Formula  Symmetry  System  Functional  Remark  Surface energy σ [J m-2]
Sc3Rh2In3  P-62m  (10-10) surface, 12.8 Å film  r2SCAN+SOC  -  1.56
FeIr₂Rh (100) surface  #119  7.5 Å thin film  DFT-PBEsol  -  3.03
ordered Mg₀.₂₅Hg₀.₇₅Se₀.₂₅Te₀.₇₅ (11-20) surface  #160  6.8 Å thin film  DFT-r2SCAN  -  0.22
Pd₄CuIn (010) surface  #12  7.6 Å thin film  DFT-PBEsol  -  1.72
MoMn2Al  P4/mmm  (110) surface, 4.2 Å film  PET-OMat-S (machine-learned potential)  -  2.02
Sr₃PdCu (100) surface  #11  14.1 Å thin film  DFT-PBEsol  -  0.54
Ba₄PdAu (001) surface  #15  9.5 Å thin film  HISS  doubtful: it includes the strain energy of another functional's geometry  0.31
ScRhCuAl (110) surface  #216  10.9 Å thin film  DFT-r2SCAN  -  1.48